Computed values

rev-vdW-DF2//r²SCAN+rVV10 predicts that the reaction MoO2Cl2 → MoO2Cl2* (between the inhibitors) at a full inhibitor layer of octylphosphonic acid (bound by OctPO3H2 → PC8H18O3* + ½ H2; 5.9 per nm²), less one molecule per cell, on Mo(110) (clean surface) (simulation cell cross-section 1.54 nm²) (remark: not checked against measurements; a product has no bond to the surface, and might desorb; other bonds change too; the reference layer relaxed to a lower form) has a reaction energy before product desorption, relative to the separated reactants of -2.35 eV.

r²SCAN+rVV10 predicts that the reaction PH2(tBu) → PH2* + tBu* (PH2(tBu) = (tert-butyl)phosphine) on Ge(100)-(2×1), with one H on each dimer atom (1.28 nm² cell) (remark: not checked against measurements) has a reaction energy before product desorption, relative to the separated reactants of 1.03 eV.

ωB97M-V//r²SCAN+rVV10 predicts that the reaction Ru(tmm)(CO)3 → Ru(tmm)(CO)2* + CO (Ru(tmm)(CO)3 = tricarbonyl(trimethylenemethane)ruthenium) at a full inhibitor layer of (dimethylamino)dimethyl(octyl)silane (bound by SiMe2(nOct)(NMe2) + H* → SiC10H23* + C2H7N; 2.8 per nm²), less one molecule per cell, on amorphous SiO2 with 4.1 OH per nm² (1.45 nm² cell) (remark: not checked against measurements; one patch of a glass that a learned potential made; the reference layer relaxed to a lower form; the slab has a lower form) has a reaction energy before product desorption, relative to the separated reactants of 0.55 eV.

optB88-vdW//r²SCAN+rVV10 predicts that the reaction Ru(cymene)(chd·H)* + H2 → Ru(chd·H)(H2)* + cymene (with the co-reactant's H-H bond parted) on amorphous Si3N4 with 4.3 NH2 and 4.3 NH per nm², carrying the product of N-H* + Ru(cymene)(chd) → N-Ru(cymene)(chd·H)* (simulation cell cross-section 1.16 nm²) (remark: not checked against measurements; its edge-sharing tetrahedra may be unusually reactive; one patch of a glass that a learned potential made; the reference surface relaxed to a lower form; the slab has a lower form; the surface rearranged as it relaxed) has a reaction energy before product desorption, relative to the separated reactants of -0.51 eV, a ΔE_rxn (separated reactants → separated products) of 0.53 eV and an energy required to desorb the gaseous product of 1.04 eV.

r²SCAN+rVV10 gives the reaction MoCl5 → MoCl4* + Cl* at a full inhibitor layer of trimethoxy(propyl)silane (bound by Si(nPr)(OMe)3 + H* → SiC5H13O2* + CH4O; 2.5 per nm²) on amorphous HfO₂ surface with an OH density of 6.7 nm⁻² (simulation cell cross-section 1.19 nm²) (remark: not checked against measurements; a product has no bond to the surface, and might desorb; a surface atom is drawn up, over an unknown barrier; one patch of a glass that a learned potential made) a reaction energy before product desorption, relative to the separated reactants of -2.35 eV.

rev-vdW-DF2//r²SCAN+rVV10 gives the reaction Hf(MeCp)2Me(OMe) → C14H19HfO* + H* (by C-H scission; Hf(MeCp)2Me(OMe) = methoxo(methyl)bis(methylcyclopentadienyl)hafnium) on Ru(0001), with a full layer of H in fcc hollows (1.01 nm² cell) (remark: not checked against measurements) an energy change from isolated reactants to adsorbed products, surface annealed of 0.46 eV.

r²SCAN+rVV10 predicts that the reaction [C4H9S]* + Si2Cl6 → Cl* + [C4H9S]Si(SiCl3)Cl2 at a full inhibitor layer of butanethiol (bound by BuSH → C4H9S* + ½ H2; 5.6 per nm²), less one molecule per cell, on bare TiN(100) slab (simulation cell cross-section 1.78 nm²) (remark: not checked against measurements; other bonds change too; the reference layer relaxed to a lower form) has a reaction energy before product desorption, relative to the separated reactants of 0.14 eV and a ΔE_rxn (separated reactants → separated products) of 0.78 eV.

optB88-vdW//r²SCAN+rVV10 gives the reaction MoCl5 → MoCl4* + Cl* at a full inhibitor layer of pyridine (bound by pyridine → C5H4N* + ½ H2; 5.2 per nm²) on bare cubic TaN(100), distorted (simulation cell cross-section 1.54 nm²) (remark: not checked against measurements; a product has no bond to the surface, and might desorb; its electronic state is in doubt; the ideal slab's distortion is peculiar to this cell; the reference layer relaxed to a lower form) a reaction energy before product desorption, relative to the separated reactants of -1.21 eV.

optB88-vdW//r²SCAN+rVV10 predicts that the reaction C5H14NSi* → CH2* + C4H12NSi* at a full inhibitor layer of (dimethylamino)trimethylsilane (bound by SiMe3(NMe2) → SiC5H14N* + ½ H2; 2.0 per nm²) on W(110) (clean surface) (simulation cell cross-section 1.48 nm²) (remark: r2SCAN+rVV10 missed its lab check on layers' densities and losses; the products may lie far above their lowest places) has a ΔE_rxn to the adsorbed products of -0.12 eV.

optB88-vdW//r²SCAN+rVV10 predicts that the reaction Mo(C6H6)* + H2 → Mo(H2)* + C6H6 on amorphous WO3 with 4.1 OH per nm² (a model of tungsten's native oxide), carrying the product of Mo(C6H6)2 → Mo(C6H6)* + C6H6 (simulation cell cross-section 1.46 nm²) (remark: not checked against measurements; one patch of a glass that a learned potential made; the precursor's own reaction is doubtful; the reference surface relaxed to a lower form) has a ΔE_rxn (separated reactants → separated products) of 1.18 eV.

optB88-vdW//r²SCAN+rVV10 gives the reaction [C6H6N]* + Hf(MeCp)2Me2 → Me* + [C6H6N]Hf(MeCp)2Me (Hf(MeCp)2Me2 = dimethylbis(methylcyclopentadienyl)hafnium) at a full inhibitor layer of aniline (bound by aniline → C6H6N* + ½ H2; 5.4 per nm²) on Cu(111) (clean surface) (simulation cell cross-section 1.48 nm²) (remark: not checked against measurements; a surface atom is drawn up, over an unknown barrier) a reaction energy before product desorption, relative to the separated reactants of 0.36 eV.

rev-vdW-DF2//r²SCAN+rVV10 gives the reaction [C6H6N]* + MoO2Cl2 → Cl* + [C6H6N]MoO2Cl at a full inhibitor layer of aniline (bound by aniline + OH* → C6H6N* + H2O; 4.9 per nm²) on hydroxyl-covered wurtzite ZnO(0001) (bridging OH coverage 5.6 nm⁻²) (simulation cell cross-section 1.44 nm²) (remark: not checked against measurements; other bonds change too; the polar slab has an unscreened field) a ΔE_rxn (separated reactants → separated products) of -0.79 eV.